First-principles data

Within MS0, ordered In0.75Al0.25P0.5As0.5 in P3m1 is found to have a calculated smallest direct gap of 0.740 eV.